DFT results

Compound; System; Theory; Remark; Result
perovskite phase of SrTiO3; (001) film at -1% biaxial strain, space group I4cm; r2SCAN+rVV10; not checked against measurements; "deformation energy vs. the unstressed lattice 8.1 meV per formula unit; mean of the two in-plane principal stresses (tension taken as positive) -2.7 GPa"
rock-salt polymorph of MgO; (001) film clamped to the lattice of NbN, space group I4/mmm; DFT (LDA); not checked against measurements; "deformation energy vs. the unstressed lattice 77.7 meV per formula unit; mean of the two in-plane principal stresses (tension taken as positive) 13.0 GPa; in-plane biaxial strain (tensile positive) 4.72 %"
oxygen-deficient Al-doped rutile TiO2 (2 Ti-site Al and 1 O vacancy in 8 f.u.); lowest arrangement found, (101) film clamped to the lattice of SnO2, space group P1; DFT (LDA); not checked against measurements; "deformation energy vs. the unstressed lattice 165.7 meV per formula unit; mean of the two in-plane principal stresses (tension taken as positive) 13.7 GPa; in-plane strain imposed via the basal lattice parameter (positive = tensile) 4.90 %; in-plane strain ε_∥ applied via c (> 0 for tension) 9.05 %"
Zr-alloyed SrTiO3 perovskite with 1 Zr on the Ti sublattice per 4 formula units; (001) film clamped to the lattice of SrRuO3, space group P4; r2SCAN+rVV10; "not checked against measurements; functionals give different space groups; for one orientation of the dopants"; "deformation energy vs. the unstressed lattice 2.3 meV per formula unit; mean of the two in-plane principal stresses (tension taken as positive) -1.3 GPa; in-plane biaxial strain (tensile positive) -1.09 %"
rutile TiO2 supercell (8 formula units) containing 1 interstitial H plus 1 Al substituting for Ti; lowest arrangement found, (110) film clamped to the lattice of IrO2, space group P1; DFT-PBEsol; not checked against measurements; "deformation energy vs. the unstressed lattice 138.4 meV per formula unit; mean of the two in-plane principal stresses (tension taken as positive) 6.1 GPa; in-plane strain imposed via the basal lattice parameter (positive = tensile) -2.49 %; in-plane strain ε_∥ applied via c (> 0 for tension) 7.48 %"
Ruddlesden-Popper Sr2TiO4; (001) film at 0% biaxial strain, space group I4/mmm; DFT-PBEsol; not checked against measurements; "deformation energy vs. the unstressed lattice 0.0 meV per formula unit; mean of the two in-plane principal stresses (tension taken as positive) 0.0 GPa"
rutile-structured TiO2; (100) film at +1% biaxial strain, space group C2/m; r2SCAN+rVV10; "not checked against measurements; its symmetry isn't settled"; "deformation energy vs. the unstressed lattice 6.7 meV per formula unit; mean of the two in-plane principal stresses (tension taken as positive) 3.4 GPa"
perovskite SrTiO3 with 1 Ba for Sr in 4 formula units; (111) film at -2% biaxial strain, space group Pm; r2SCAN+rVV10; "not checked against measurements; for one orientation of the dopants"; "deformation energy vs. the unstressed lattice 56.9 meV per formula unit; mean of the two in-plane principal stresses (tension taken as positive) -8.1 GPa"
rutile TiO2 with 1 Al for Ti and 1 interstitial H in 8 formula units; lowest arrangement found, (110) film at +2% biaxial strain, space group P1; r2SCAN+rVV10; not checked against measurements; "deformation energy vs. the unstressed lattice 34.8 meV per formula unit; mean of the two in-plane principal stresses (tension taken as positive) 8.2 GPa"
oxygen-deficient Al-doped rutile TiO2 (2 Ti-site Al and 1 O vacancy in 16 f.u.); lowest arrangement found, (001) film at +1% biaxial strain, space group Fmm2; DFT (LDA); "not checked against measurements; the rutile cell can't hold a distortion that may lower it"; "deformation energy vs. the unstressed lattice 6.5 meV per formula unit; mean of the two in-plane principal stresses (tension taken as positive) 3.3 GPa"
rock-salt MgO with 1 Be for Mg in 16 formula units; (001) film at +1% biaxial strain, space group Cm; DFT-PBEsol; not checked against measurements; "deformation energy vs. the unstressed lattice 3.2 meV per formula unit; mean of the two in-plane principal stresses (tension taken as positive) 2.7 GPa"
perovskite BaTiO3; (111) film at 0% biaxial strain, space group Cm; r2SCAN+rVV10; "not checked against measurements; functionals give different space groups"; "deformation energy vs. the unstressed lattice 0.1 meV per formula unit; mean of the two in-plane principal stresses (tension taken as positive) -0.1 GPa"
Hf-doped rutile TiO2 (1 Hf replacing Ti in 8 formula units); (101) film clamped to the lattice of IrO2, space group P-1; r2SCAN+rVV10; "not checked against measurements; for one orientation of the dopants"; "deformation energy vs. the unstressed lattice 24.0 meV per formula unit; mean of the two in-plane principal stresses (tension taken as positive) -6.4 GPa; in-plane strain imposed via the basal lattice parameter (positive = tensile) -3.18 %; in-plane strain ε_∥ applied via c (> 0 for tension) 5.83 %"
rutile-structured TiO2; (111) film clamped to the lattice of IrO2, space group Cm; DFT-PBEsol; "not checked against measurements; its symmetry isn't settled"; "deformation energy vs. the unstressed lattice 31.3 meV per formula unit; mean of the two in-plane principal stresses (tension taken as positive) -2.6 GPa; in-plane strain imposed via the basal lattice parameter (positive = tensile) -2.63 %; in-plane strain ε_∥ applied via c (> 0 for tension) 7.32 %"
Be-substituted rocksalt MgO (4 Be_Mg per 16-f.u. cell); one quasi-random cell, (111) film at +1% biaxial strain, space group P1; DFT-PBEsol; "not checked against measurements; for one orientation of the dopants"; "deformation energy vs. the unstressed lattice 3.4 meV per formula unit; mean of the two in-plane principal stresses (tension taken as positive) 3.0 GPa"
Ruddlesden-Popper Sr5Ti4O13; (001) film at +1% biaxial strain, space group Cmc21; r2SCAN+rVV10; "not checked against measurements; its symmetry isn't settled"; "deformation energy vs. the unstressed lattice 50.4 meV per formula unit; mean of the two in-plane principal stresses (tension taken as positive) 2.8 GPa"
perovskite SrTiO3 with 4 Ba for Sr in 8 formula units; one quasi-random cell, (110) film at +2% biaxial strain, space group Cc; r2SCAN+rVV10; "not checked against measurements; for one orientation of the dopants"; "deformation energy vs. the unstressed lattice 41.4 meV per formula unit; mean of the two in-plane principal stresses (tension taken as positive) 5.2 GPa"
perovskite SrHfO3; (001) film at +2% biaxial strain, space group Pnma; DFT (LDA); not checked against measurements; "deformation energy vs. the unstressed lattice 55.0 meV per formula unit; mean of the two in-plane principal stresses (tension taken as positive) 6.8 GPa"
anatase phase of TiO2; (001) film strained 50% of the way to the lattice of CaRuO3, space group I41/amd; DFT-PBEsol; not checked against measurements; "deformation energy vs. the unstressed lattice 1.5 meV per formula unit; mean of the two in-plane principal stresses (tension taken as positive) 1.4 GPa; in-plane biaxial strain (tensile positive) 0.51 %"
perovskite phase of BaSnO3; (001) film at -2% biaxial strain, space group I4/mcm; DFT (LDA); not checked against measurements; "deformation energy vs. the unstressed lattice 52.5 meV per formula unit; mean of the two in-plane principal stresses (tension taken as positive) -6.4 GPa"
perovskite phase of PbTiO3; (001) film at -3% biaxial strain, space group P4mm; DFT (LDA); "not checked against measurements; functionals give different forms of the perovskite cell"; "deformation energy vs. the unstressed lattice 14.2 meV per formula unit; mean of the two in-plane principal stresses (tension taken as positive) -2.4 GPa"
anatase-phase TiO2 in which hafnium replaces 1 of the titanium atoms in 8 formula units; (101) film at 0% biaxial strain, space group P-42m; DFT-PBEsol; not checked against measurements; "deformation energy vs. the unstressed lattice 0.0 meV per formula unit; mean of the two in-plane principal stresses (tension taken as positive) 0.0 GPa"
perovskite phase of SrTiO3; (111) film clamped to the lattice of SrVO3, space group P-1; r2SCAN+rVV10; not checked against measurements; "deformation energy vs. the unstressed lattice 56.7 meV per formula unit; mean of the two in-plane principal stresses (tension taken as positive) -8.0 GPa; in-plane biaxial strain (tensile positive) -2.03 %"
perovskite phase of SrSnO3; (001) film at -3% biaxial strain, space group I4/mcm; DFT (LDA); not checked against measurements; "deformation energy vs. the unstressed lattice 102.7 meV per formula unit; mean of the two in-plane principal stresses (tension taken as positive) -6.3 GPa"
(Al, F) co-doped rutile TiO2 with 1 Al replacing Ti and 1 F replacing O in 8 formula units; lowest arrangement found, (101) film clamped to the lattice of IrO2, space group P1; r2SCAN+rVV10; "not checked against measurements; for one orientation of the dopants"; "deformation energy vs. the unstressed lattice 6.2 meV per formula unit; mean of the two in-plane principal stresses (tension taken as positive) -1.9 GPa; in-plane strain imposed via the basal lattice parameter (positive = tensile) -2.12 %; in-plane strain ε_∥ applied via c (> 0 for tension) 7.39 %"
oxygen-deficient Al-doped rutile TiO2 (2 Ti-site Al and 1 O vacancy in 8 f.u.); lowest arrangement found, (110) film clamped to the lattice of IrO2, space group Cm; DFT-PBEsol; not checked against measurements; "deformation energy vs. the unstressed lattice 113.6 meV per formula unit; mean of the two in-plane principal stresses (tension taken as positive) 7.9 GPa; in-plane strain imposed via the basal lattice parameter (positive = tensile) -1.66 %; in-plane strain ε_∥ applied via c (> 0 for tension) 7.02 %"
Sr2TiO4 member of the Ruddlesden-Popper homologous series; (001) film clamped to the lattice of SrVO3, space group I4/mmm; DFT (LDA); not checked against measurements; "deformation energy vs. the unstressed lattice 42.0 meV per formula unit; mean of the two in-plane principal stresses (tension taken as positive) -5.1 GPa; in-plane biaxial strain (tensile positive) -1.52 %"
rutile TiO2 with 2 Al for Ti and 1 O vacancy in 16 formula units; lowest arrangement found, (110) film strained 50% of the way to the lattice of MoO2, space group Cm; DFT-PBEsol; "not checked against measurements; the rutile cell can't hold a distortion that may lower it; for one orientation of the dopants"; "deformation energy vs. the unstressed lattice 41.0 meV per formula unit; mean of the two in-plane principal stresses (tension taken as positive) -0.3 GPa; in-plane strain imposed via the basal lattice parameter (positive = tensile) 2.90 %; in-plane strain ε_∥ applied via c (> 0 for tension) -2.72 %"
rutile-structured TiO2; (100) film strained 50% of the way to the lattice of SnO2, space group Pnn2; DFT (LDA); not checked against measurements; "deformation energy vs. the unstressed lattice 85.9 meV per formula unit; mean of the two in-plane principal stresses (tension taken as positive) 10.1 GPa; in-plane strain imposed via the basal lattice parameter (positive = tensile) 1.90 %; in-plane strain ε_∥ applied via c (> 0 for tension) 4.67 %"
anatase-phase TiO2 in which tin replaces 1 of the titanium atoms in 8 formula units; (001) film at -2% biaxial strain, space group P-42m; r2SCAN+rVV10; "not checked against measurements; its symmetry isn't settled"; "deformation energy vs. the unstressed lattice 25.4 meV per formula unit; mean of the two in-plane principal stresses (tension taken as positive) -5.8 GPa"
Zr-alloyed SrTiO3 perovskite with 1 Zr on the Ti sublattice per 4 formula units; (111) film at 0% biaxial strain, space group P1; r2SCAN+rVV10; "not checked against measurements; for one orientation of the dopants"; "deformation energy vs. the unstressed lattice 1.7 meV per formula unit; mean of the two in-plane principal stresses (tension taken as positive) 0.1 GPa"
oxygen-deficient La-doped rutile TiO2 (2 Ti-site La and 1 O vacancy in 8 f.u.); lowest arrangement found, (101) film clamped to the lattice of MoO2, space group P1; DFT-PBEsol; "not checked against measurements; the rutile cell is probably only metastable; the rutile cell is partly reconstructed; for one orientation of the dopants"; "deformation energy vs. the unstressed lattice 84.6 meV per formula unit; mean of the two in-plane principal stresses (tension taken as positive) -6.9 GPa; in-plane strain imposed via the basal lattice parameter (positive = tensile) -4.26 %; in-plane strain ε_∥ applied via c (> 0 for tension) -7.90 %"